DFT (r2SCAN) run on NiCu2Zn6 (space group P-3m1) finished: compression modulus = 125 GPa
DFT (r2SCAN) run on tetragonal ZrTa4Mo5 (space group P4/mmm) finished: compression modulus = 215 GPa
DFT (r2SCAN) run on tetragonal Eu2O2Te (space group I4/mmm) finished: compression modulus = 54 GPa
DFT (r2SCAN) run on VRhP (space group Pnma) finished: compression modulus = 201 GPa
DFT (r2SCAN) run on monoclinic Na2GeS3 (space group P21/c) finished: compression modulus = 21 GPa
DFT (r2SCAN) run on ferroelectric CDP finished: compression modulus = 23 GPa
DFT (r2SCAN) run on tetragonal Ta4VGe3 (space group I4/mcm) finished: compression modulus = 202 GPa
DFT (r2SCAN) run on tetragonal Ir3Si (space group I4/mcm) finished: compression modulus = 321 GPa